compound  symmetry  case  method  remark  result
AlHf4C2Se (11-20) surface  P-6m2  8.3 Å thin film  vdW-DF3-opt1  -  calculated band-gap energy 0.0 eV
Mg4NiCu2  R-3m  neutral Cu interstitial, 28-atom cell  LDA  -  D(E) averaged from about 0.4 eV below to about 0.4 eV above EF 0.365 states/eV per atom
Cd5PbSe6  R3  S_Se (site 2 of 4), on 1 of 24 sublattice sites  HSE06  -  calculated max. energy gap near EF 1.280 eV; calculated energy separation between the highest filled and lowest empty states 1.280 eV
CuTi5  Cmmm  Pt_Cu, on 1 of 6 sublattice sites  optB88-vdW  doubtful: it includes the strain energy of another functional's geometry  substitutional energy -2.1 eV